Within binary-encounter-Bethe (BEB) theory on G0W0 levels//ωB97X-D3(BJ), gaseous GaMe(iPr) (name: isopropyl(methyl)gallium) (remark: not checked against measurements) is found to have a total electron-impact ionization cross section at 8 eV of 0.186 Å², a total electron-impact ionization cross section at 10 eV of 0.659 Å², a total electron-impact ionization cross section at 12 eV of 1.25 Å², a total electron-impact ionization cross section at 15 eV of 2.96 Å², a total electron-impact ionization cross section at 20 eV of 6.63 Å² and a total electron-impact ionization cross section at 30 eV of 11.6 Å².
gaseous VBr (name: vanadium monobromide) was studied in binary-encounter-Bethe (BEB) theory on G0W0 levels//ωB97X-D3(BJ) (remark: not checked against measurements), where its total electron-impact ionization cross section at 8 eV equals 0.0515 Å², its total electron-impact ionization cross section at 10 eV equals 0.464 Å², its total electron-impact ionization cross section at 12 eV equals 1.61 Å², its total electron-impact ionization cross section at 15 eV equals 3.34 Å², its total electron-impact ionization cross section at 20 eV equals 5.44 Å² and its total electron-impact ionization cross section at 30 eV equals 7.80 Å².
gaseous TaI (name: tantalum monoiodide) was studied in binary-encounter-Bethe (BEB) theory on G0W0 levels//ωB97X-D3(BJ) (remark: not checked against measurements; a ground state's spin is unsure), where its total electron-impact ionization cross section at 8 eV equals 0.340 Å², its total electron-impact ionization cross section at 10 eV equals 1.48 Å², its total electron-impact ionization cross section at 12 eV equals 3.42 Å², its total electron-impact ionization cross section at 15 eV equals 6.09 Å², its total electron-impact ionization cross section at 20 eV equals 9.09 Å² and its total electron-impact ionization cross section at 30 eV equals 12.1 Å².
gaseous Hf(NH2)2(NMe2) (name: diamido(dimethylamido)hafnium) was studied in binary-encounter-Bethe (BEB) theory on G0W0 levels//ωB97X-D3(BJ) (remark: not checked against measurements), where its total electron-impact ionization cross section at 8 eV equals 0.755 Å², its total electron-impact ionization cross section at 10 eV equals 1.69 Å², its total electron-impact ionization cross section at 12 eV equals 3.05 Å², its total electron-impact ionization cross section at 15 eV equals 5.37 Å², its total electron-impact ionization cross section at 20 eV equals 9.69 Å² and its total electron-impact ionization cross section at 30 eV equals 15.4 Å².